We ran ωB97X-D3(BJ) on the gas-phase transition state leading from RhCl(PF₃) and CH₄ to the oxidative-addition product RhH(CH₃)Cl(PF₃) (triplet PES) and found that its absolute frequency of the imaginary mode is 371 cm-1, its overall charge on the first reactant's atoms by Hirshfeld (stockholder) partitioning is 0.05 e and its summed atomic spin populations Σρ_spin of the reactant 1 fragment is 1.75.